DFT results

Q: What does r²SCAN+rVV10 give for monoclinic In3Ag2Y2 (#12)?
A: The mean atomic volume is 23.1 Å³ per atom.